With r²SCAN, we obtain for Cs3AsO4 (Imm2) an electron effective mass m* of 0.42 m0. With TASK, we obtain for CdTiN2 (P3m1) an electron effective mass m* of 0.32 m0. Calculations on C₂₄H₁₂Cl₆ (P1̄, No. 2) with r2SCAN+D3(BJ) (remark: doubtful: the cell isn't fully relaxed) yield an electron effective mass m* of 2.35 m0. Calculations on zirconium trisulfide (Cmcm, No. 63) (pressurized to 3 GPa) with r2SCAN+D3(BJ) yield an electron effective mass m* of 0.78 m0. With r²SCAN, we obtain for Cd₃PbS₂Te₂ (R3m, No. 160) an electron effective mass m* of 0.21 m0. With PBEsol+D3(BJ), we obtain for C50H56F4N4S2 (P-1) (remark: doubtful) an electron effective mass m* of 1.91 m0. With LAK, we obtain for K₂SrPbSn₂O₇ (P3, No. 143) an electron effective mass m* of 0.70 m0. Calculations on RbKNaSb (P6₃mc, No. 186) with PBEsol yield an electron effective mass m* of 0.11 m0. With HSEsol+SOC, we obtain for Ti₂Au₂AlIn (P4̄m2, No. 115) (remark: doubtful) an electron effective mass m* of 0.57 m0. Calculations on CoRh3Sb4S4 (R3) with PBEsol (remark: doubtful) yield an electron effective mass m* of 0.51 m0. Calculations on Al₂TeO₆ (P3̄1m, No. 162) (ε_biax = +3% in the (112̄0) plane) with r²SCAN yield an electron effective mass m* of 0.31 m0. With N12, we obtain for KBaAs (P6̄2m, No. 189) an electron effective mass m* of 0.11 m0.